{"compound": "Fe₃Co₅Ni₂", "space_group": "Cm", "method": "PBEsol", "magnetic moment per atom [Bohr magnetons per atom]": 1.6}
{"compound": "Mn₂Ga₂Sn", "space_group": "P3̄m1", "method": "PBEsol+SOC", "magnetic moment per atom [Bohr magnetons per atom]": 0.9}
{"compound": "Fe7Co2", "space_group": "P-3m1", "method": "optPBE-vdW", "magnetic moment per atom [Bohr magnetons per atom]": 2.3}
{"compound": "Sr₂IrNiO₆", "space_group": "I4/m", "method": "vdW-DF2", "magnetic moment per atom [Bohr magnetons per atom]": 0.5}
{"compound": "KScRu₂O₆ (100)", "space_group": "Imm2", "system": "11.3 Å thick", "method": "HSE06", "magnetic moment per atom [Bohr magnetons per atom]": 0.4}
{"compound": "MnAuZn₂ (100)", "space_group": "I4̄m2", "system": "6.0 Å thick", "method": "PBEsol", "magnetic moment per atom [Bohr magnetons per atom]": 1.0}
{"compound": "Rb2K2BeAs2", "system": "(11-20) film, about 8 Å thick (on the ordered crystal's own axes), with Fe for the outermost Be", "method": "HSE06", "magnetic moment per atom [Bohr magnetons per atom]": 0.4}
{"compound": "Fe₂CoNi₃", "space_group": "P3̄m1", "method": "PBEsol", "magnetic moment per atom [Bohr magnetons per atom]": 1.4}
{"compound": "RbKMn₂Cl₆", "space_group": "Cmmm", "method": "WC", "magnetic moment per atom [Bohr magnetons per atom]": 1.0}
{"compound": "Cu₂RuBr₆", "space_group": "R3̄", "method": "rev-vdW-DF2", "magnetic moment per atom [Bohr magnetons per atom]": 0.2}
{"compound": "Y₄Co₃NiSn₂", "space_group": "Cm", "method": "PBEsol", "magnetic moment per atom [Bohr magnetons per atom]": 0.2}
{"compound": "Cr₅Al (010)", "space_group": "Cmmm", "system": "12.1 Å thick", "method": "optB86b-vdW", "remark": "doubtful", "magnetic moment per atom [Bohr magnetons per atom]": 0.4}